Simulation summary

We ran DFT (PBE) on a 2D slab of B$_{3}$P$_{2}$N and found that its ionization potential (IP) is 4.59 eV. We ran r2SCAN meta-GGA on a 2D slab of GeSb$_{2}$SeTe$_{3}$ (both in-plane lattice constants changed by -2.4%) (remark: doubtful) and found that its ionization potential (IP) is 4.81 eV. We ran optB88-vdW on a 2D slab of InSbSeTe$_{2}$ (remark: doubtful) and found that its ionization potential (IP) is 5.58 eV. We ran HSE06 hybrid DFT on a sheet of HfZrS4 (+0.75% biaxial strain in its plane) and found that its ionization potential (IP) is 6.99 eV. When a 2D slab of AlN (aluminum nitride) is calculated with DFT (PBE), the ionization potential (IP) is 5.32 eV. When a sheet of W2SSe3 is calculated with r2SCAN meta-GGA (remark: doubtful), the ionization potential (IP) is 5.31 eV. We ran r2SCAN meta-GGA on a 2D slab of WS$_{2}$ (tungsten sulfide) (both in-plane lattice constants changed by +1.5%) and found that its ionization potential (IP) is 5.80 eV. When a sheet of BaSb2Te4 is calculated with DFT (PBEsol), the ionization potential (IP) is 5.35 eV.